Simulation summary

- Mo5Ir4Rh in P4/mmm, (110) surface, 3.9 Å film: r²SCAN surface formation energy 3.1 J m-2